First-principles data

LiAgTa2O6 (space group R32), SL with (m, n) = (1, 1)
functional: MACE-MPA-0 (machine-learned potential)
elastic Debye temperature: 460.9 K

AlInGa2SbAs3 (space group R3m), SL with (m, n) = (1, 1)
functional: SevenNet-0+D3(BJ) (machine-learned potential)
elastic Debye temperature: 215.7 K

AlGaP2 (space group P-4m2), 2 + 2 superlattice
functional: GFN1-xTB (tight binding)
elastic Debye temperature: 419.2 K

CdHg2Zn3S6 (space group Cm)
functional: Stillinger-Weber (force field)
elastic Debye temperature: 280.7 K